Calculated properties

We ran HSE06 on r2SCAN geometries on a Zn atom (bonded to 4 O at 1.87 to 2.08 Å) in amorphous Ga-Zn oxide (Ga:Zn = 1:2) (defect-free, quenched sample 7) (remark: such values missed their lab check; a learned potential made the glass) and found that its C_Q (e²qQ/h) of ⁶⁷Zn is -31.4 MHz.
We ran DFT (r2SCAN) on a Zn atom (neighbours O at 1.91, 1.95 and 1.99 Å; H at 1.78 Å; nearest metal Zn at 2.88 Å; 1.78 Å from the defect) at an O vacancy holding one H (charge +1; as H on metal; the missing O was bonded to 4 Zn; nearest metals Zn at 1.6 Å, Zn at 2.0 Å, Zn at 2.1 Å, Zn at 2.9 Å and Zn at 3.5 Å) in amorphous Ga-Zn oxide (Ga:Zn = 1:5) (remark: such values missed their lab check; a learned potential made the glass) and found that its C_Q (e²qQ/h) of ⁶⁷Zn is -15.9 MHz and its EFG asymmetry parameter η is 0.83.
When a Zn atom (bonded to 4 O; to 5 O without the defect; 3.76 Å from the defect) at interstitial H (charge -1; as H on metal; nearest metals Ga at 1.5 Å, Zn at 2.1 Å, Ga at 2.7 Å, Zn at 2.9 Å and Ga at 3.1 Å) in Ga-Zn-O in the amorphous phase (Ga:Zn at. ratio 1:1) is calculated with DFT (r2SCAN) (remark: such values missed their lab check; a learned potential made the glass; usually not the lowest form at this charge; includes a lasting rearrangement of the glass), the C_Q (e²qQ/h) of ⁶⁷Zn is 43.4 MHz and the EFG asymmetry parameter η is 0.59.
We ran HSE06 on r2SCAN geometries on a Zn atom (bonded to 4 O at 1.93 to 2.11 Å) in Ga-Zn-O in the amorphous phase (Ga:Zn at. ratio 2:1) (defect-free, quenched sample 8) (remark: such values missed their lab check; a learned potential made the glass) and found that its C_Q (e²qQ/h) of ⁶⁷Zn is 20.8 MHz.
When a Zn atom (with a share of the trapped electrons; neighbours O at 1.95 and 1.97 Å; nearest metal Zn at 2.36 Å; 2.09 Å from the defect) at an O vacancy (charge 0; the missing O was bonded to 1 In and 3 Zn; nearest metals Zn at 1.6 Å, Zn at 2.1 Å, Zn at 2.3 Å, In at 2.6 Å and Zn at 3.3 Å) in In-Zn-O in the amorphous phase (In:Zn at. ratio 1:5) is calculated with DFT (r2SCAN) (remark: such values missed their lab check; a learned potential made the glass), the C_Q (e²qQ/h) of ⁶⁷Zn is 42.3 MHz and the EFG asymmetry parameter η is 0.24.
We ran LAK on r2SCAN geometries on a Zn atom (bonded to 4 O; 2.85 Å from the defect) at an O vacancy holding one H (charge +1; as H on metal; the missing O was bonded to 1 In, 1 Ga and 2 Zn; nearest metals Zn at 1.9 Å, Zn at 2.0 Å, Ga at 2.4 Å, In at 2.4 Å and Zn at 2.9 Å) in amorphous In-Ga-Zn-O (In:Ga:Zn = 1:3:6) (remark: such values missed their lab check; a learned potential made the glass) and found that its C_Q (e²qQ/h) of ⁶⁷Zn is 30.6 MHz.
When a Zn atom (bonded to 5 O; 3.87 Å from the defect) at two interstitial H from a split H2 (charge 0; as one H on metal and a hydroxyl; the metals nearest to either H are Zn at 1.6 Å, Zn at 2.4 Å, In at 2.5 Å, Zn at 2.6 Å and In at 2.7 Å) in In-Zn-O in the amorphous phase (In:Zn at. ratio 2:1) is calculated with DFT (r2SCAN) (remark: such values missed their lab check; a learned potential made the glass), the C_Q (e²qQ/h) of ⁶⁷Zn is 16.3 MHz and the EFG asymmetry parameter η is 0.68.
When a Zn atom (bonded to 3 O at 1.89 to 1.91 Å) in In-Zn-O in the amorphous phase (In:Zn at. ratio 1:2) (defect-free, quenched sample 4) is calculated with DFT (r2SCAN) (remark: such values missed their lab check; a learned potential made the glass), the C_Q (e²qQ/h) of ⁶⁷Zn is 52.1 MHz and the EFG asymmetry parameter η is 0.04.
When a Zn atom (bonded to 4 O; 2.91 Å from the defect) at an O vacancy (charge +2; the missing O was bonded to 2 In and 2 Zn; nearest metals Zn at 2.1 Å, Zn at 2.5 Å, In at 2.5 Å, Zn at 2.9 Å and In at 2.9 Å) in In-Zn-O in the amorphous phase (In:Zn at. ratio 1:3) is calculated with HSE06 on r2SCAN geometries (remark: such values missed their lab check; a learned potential made the glass; includes a lasting rearrangement of the glass), the C_Q (e²qQ/h) of ⁶⁷Zn is -19.8 MHz.
We ran DFT (r2SCAN) on a Zn atom (bonded to 4 O and 1 H; to 5 O without the defect; 1.78 Å from the defect) at an O vacancy with one H 2.6 Å away (charge -1; as H on metal; the missing O was bonded to 3 In and 1 Zn; the metals nearest to the vacant site are In at 1.8 Å, Zn at 2.3 Å, In at 2.3 Å, In at 2.6 Å and Zn at 2.8 Å) in amorphous In-Ga-Zn-O (In:Ga:Zn = 2:1:3) (remark: such values missed their lab check; a learned potential made the glass; it may ionize in a larger cell; metals trap two of the electrons, and in HSE06 such forms are almost never as stable as charge +1) and found that its C_Q (e²qQ/h) of ⁶⁷Zn is 17.8 MHz and its EFG asymmetry parameter η is 0.82.
When a Zn atom (bonded to 5 O; 3.00 Å from the defect) at an O vacancy with one H 2.7 Å away (charge -1; as H on metal; the missing O was bonded to 1 In and 3 Zn; the metals nearest to the vacant site are In at 1.4 Å, Zn at 2.2 Å, Zn at 2.4 Å, Zn at 3.0 Å and In at 3.2 Å) in amorphous InGaZnO4 is calculated with DFT (r2SCAN) (remark: such values missed their lab check; a learned potential made the glass; metals trap two of the electrons, and in HSE06 such forms are almost never as stable as charge +1; includes a lasting rearrangement of the glass), the C_Q (e²qQ/h) of ⁶⁷Zn is 35.7 MHz and the EFG asymmetry parameter η is 0.34.